Simulation summary

Within rev-vdW-DF2, Mo(CO)4(a) → Mo(CO)3(a) + CO(a) on the molybdenum (111) surface is found to have a d(Mo–C) at the transition state for the bond being cleaved of 2.78 Å, an imaginary frequency of the transition state (magnitude, rigid slab) of 78 1/cm, a net charge on the adsorbate at the saddle point (Bader partitioning) of -2.38 e and a zero-point energy correction to the forward activation energy of -0.01 eV.